DFT results

rev-vdW-DF2 run on RhO(chd) adsorbed on Rh(111), chd: 1,3-cyclohexadiene finished: shortest bond from adsorbate Rh to surface Rh = 2.59 Å, shortest bond from adsorbate O to surface Rh = 2.01 Å, longest Rh-C bond length within the adsorbate = 2.27 Å, longest C-C bond length within the adsorbate = 1.54 Å, Rh-O bond length within the adsorbate = 2.02 Å